According to the Bethe-Salpeter equation (on r2SCAN's bands, from HSE06's gap), Ca3SbBO3 (space group #194) (gap: HSE06) has an excitation energy of the lowest bright exciton (using the HSE06 band gap) of 2.74 eV.
According to the Bethe-Salpeter equation (on r2SCAN's bands, from HSE06's gap), rocksalt strontium oxide (gap: HSE06) has an excitation energy of the lowest bright exciton (using the HSE06 band gap) of 4.38 eV.
At the the Bethe-Salpeter equation (on r2SCAN's bands, from HSE06's gap) level, KNaSbAsF10 (space group P1) (gap: HSE06) shows an excitation energy of the lowest bright exciton (using the HSE06 band gap) of 3.29 eV.